Calculated properties

HSE06 at r2SCAN's lattice predicts that N on O's site next to interstitial H in cubic Y2O3 (Ia-3) (charge 0, C1 symmetry) has a H···A distance (A = nearest acceptor faced by the defect H, here O) of 2.183 Å and a bond length r(N–H) in the defect centre of 1.030 Å.